Compound & Case & Method & Minimum Ta-Ta bond length between adsorbate and surface [Å] & d_min(Ta–Al), adsorbate Ta to surface Al [Å] & d_min(F–Al), adsorbate F to surface Al [Å] & Longest Ta–F bond in the adsorbed species [Å] \\
\hline
TaF₅ adsorbed on the C₂H₅-precovered Al-terminated Al₃Ta(110) surface (2.9 C₂H₅/nm²) & A = 1.4 nm² & rev-vdW-DF2 & 2.70 & 2.97 & 1.80 & 2.21 \\